First-principles data

Calculations on R-3m MgAl2Se4(0001) on P42/mnm MgF2(110) with r²SCAN+rVV10 with HSE06 band edges yield a valence band offset (MgAl2Se4 relative to MgF2) of 6.06 eV and a conduction band offset (MgAl2Se4 relative to MgF2) of -1.61 eV.
Calculations on the Fd-3m Ge(110)/I-42d ZnGeAs2(110) heterointerface with r²SCAN+rVV10 (remark: not checked against measurements) yield a valence band offset (Ge relative to ZnGeAs2) of 0.43 eV and a conduction band offset (Ge relative to ZnGeAs2) of 0.20 eV.
Calculations on the Cmcm InVO4(011)/C2/m Al2O3(100) heterointerface with r²SCAN+rVV10 with HSE06 band edges yield a valence band offset (InVO4 relative to Al2O3) of -0.87 eV and a conduction band offset (InVO4 relative to Al2O3) of -2.86 eV.
With r²SCAN+rVV10 with HSE06 band edges, we obtain for the Pm-3m K3OI(110)/Ibam Ba2ZnSb2(010) heterointerface a valence band offset (K3OI relative to Ba2ZnSb2) of -1.05 eV and a conduction band offset (K3OI relative to Ba2ZnSb2) of 0.69 eV.
Calculations on the C2/c Bi2Se3O10(110)/Fdd2 Sr3As4(010) heterointerface with r²SCAN+rVV10 with HSE06 band edges yield a valence band offset (Bi2Se3O10 relative to Sr3As4) of -3.75 eV.
With r²SCAN+rVV10 with HSE06 band edges, we obtain for the Pnma NdRhO3(100)/F-43m LuNiSb(110) heterointerface (remark: 4f levels left out) a valence band offset (NdRhO3 relative to LuNiSb) of -1.34 eV and a conduction band offset (NdRhO3 relative to LuNiSb) of 0.58 eV.
Calculations on P-4m2 Ga2AsP(100) [zincblende (110)] on Pnma SrZrO3(010) with r²SCAN+rVV10 with HSE06 band edges yield a valence band offset (Ga2AsP relative to SrZrO3) of 3.41 eV and a conduction band offset (Ga2AsP relative to SrZrO3) of -0.13 eV.
Calculations on the I-42d CdSiAs2(101)/I-42d MgSiAs2(101) heterointerface, lattice match 2 with r²SCAN+rVV10 (remark: not checked against measurements) yield a valence band offset (CdSiAs2 relative to MgSiAs2) of 0.38 eV and a conduction band offset (CdSiAs2 relative to MgSiAs2) of 0.05 eV.
With r²SCAN+rVV10 with HSE06 band edges, we obtain for the P4/nmm PbBrF(001)/P6_3/mmc InGaO3(11-20) heterointerface a valence band offset (PbBrF relative to InGaO3) of -0.78 eV.
Calculations on the Pbca HfO2(001)/P6_3mc ZnO(10-10) heterointerface with r²SCAN+rVV10 with HSE06 band edges yield a valence band offset (HfO2 relative to ZnO) of -1.70 eV and a conduction band offset (HfO2 relative to ZnO) of 1.79 eV. In experiments on the interface of ZnO with HfO2, the conduction band offset is 2.29 eV (HfO2's edge is the higher).
Calculations on the I4_1/amd GdVO4(100)/R-3m RbNdO2(0001) heterointerface with r²SCAN+rVV10 with HSE06 band edges (remark: 4f levels left out) yield a valence band offset (GdVO4 relative to RbNdO2) of -3.32 eV and a conduction band offset (GdVO4 relative to RbNdO2) of -3.65 eV.
With r²SCAN+rVV10 with HSE06 band edges, we obtain for the C2/c ZnSiO3(100)/P6_3/mmc InSe(0001) heterointerface a valence band offset (ZnSiO3 relative to InSe) of -1.30 eV and a conduction band offset (ZnSiO3 relative to InSe) of 3.13 eV.